Within PBEsol, monoclinic TaNbN in Cm, no. 8 (+1.5% (001) biaxial strain) is found to have an electronic DOS in a window of about ±0.2 eV centered on the Fermi energy of 0.370 states/eV per atom and a half-trace of the in-plane stress tensor (compression negative) of 6.823 GPa.

Within HISS+SOC, tetragonal ScPt5Sb in P4/mmm, no. 123 (+3.6% [100] uniaxial strain, lateral dimensions fixed) is found to have an electronic DOS in a window of about ±0.2 eV centered on the Fermi energy of 0.098 states/eV per atom, an elastic strain energy of 18.30 meV atom⁻¹ and a uniaxial stress σ (positive in tension) of 9.318 GPa.

orthorhombic Hf2Pt3Ru3 in Pmmm, no. 47 was studied in PBEsol, where its electronic DOS in a window of about ±0.2 eV centered on the Fermi energy equals 0.907 states/eV per atom.

Within LDA, tetragonal Ba2Fe2OSe2F2 in I4/mmm, no. 139 is found to have an electronic DOS in a window of about ±0.2 eV centered on the Fermi energy of 0.536 states/eV per atom, a spin polarization around the Fermi energy of -57.42 % and a maximum atom-resolved spin moment of 3.339 Bohr magnetons.

BaZrP2 in R-3m was studied in r²SCAN+SOC, where its electronic DOS in a window of about ±0.2 eV centered on the Fermi energy equals 0.135 states/eV per atom.

tetragonal V2Au3 in I4/mmm, no. 139 (same cell size and shape as Nb2Au3) was studied in r²SCAN-L, where its electronic DOS in a window of about ±0.2 eV centered on the Fermi energy equals 1.161 states/eV per atom.

Within HSEsol, orthorhombic CoRh in Pnma, no. 62 (same cell size and shape as CoNi) (remark: doubtful: it relaxed to a cell whose proportions differ from the given one's by over 8%) is found to have an electronic DOS in a window of about ±0.2 eV centered on the Fermi energy of 0.465 states/eV per atom, a spin polarization around the Fermi energy of -75.76 % and a maximum atom-resolved spin moment of 2.176 Bohr magnetons.

Sc3Ru2Fe in P4/mmm (at 12 GPa) was studied in SCAN+rVV10, where its electronic DOS in a window of about ±0.2 eV centered on the Fermi energy equals 0.706 states/eV per atom, its spin polarization around the Fermi energy equals -42.09 % and its maximum atom-resolved spin moment equals 2.069 Bohr magnetons.